First-principles data

With hybrid DFT (HSE06), we obtain for B on C's site next to Ge on C's site in C (space group Fd-3m) (charge 0, spin 1/2, about C3v symmetry, nucleus: C with 4 C at 1.53 to 1.54 Å, 3.69 Å from the atom with the most spin, mean of 3 alike) an isotropic ¹³C hyperfine coupling a of 8.40 MHz, an axial ¹³C hyperfine coupling b (A∥ = a + 2b) of 1.86 MHz, a net spin on the atom (in its Voronoi cell) of 0.012 electrons, a net s spin on the atom (in its PAW sphere) of 0.001 electrons and a net p spin on the atom (in its PAW sphere) of 0.008 electrons.
Calculations on a Be_Si center in 4H-SiC (space group P6_3mc, #186) (4H polytype, charge -1, spin 1/2, on the hexagonal site of Si, about Cs symmetry, nucleus: C with 3 Si at 1.85 to 1.86 Å, with the most spin) with DD-PBE0 on HSE06 geometries yield an isotropic ¹³C hyperfine coupling a of 64.9 MHz, an axial ¹³C hyperfine coupling b (A∥ = a + 2b) of 49.6 MHz and a net spin on the atom (in its Voronoi cell) of 0.537 electrons.